Simulation summary

optPBE-vdW gives As1 K1 Li1 Na1 S4 in I-4 a formation energy from the elements of -0.99 eV/atom. r²SCAN gives ordered Ir₃Si₀.₅Ge₀.₅ in I-42m (+0.75% [001] uniaxial strain) (remark: without LO-TO splitting) a highest-frequency Γ mode without LO–TO splitting of 408 cm^-1.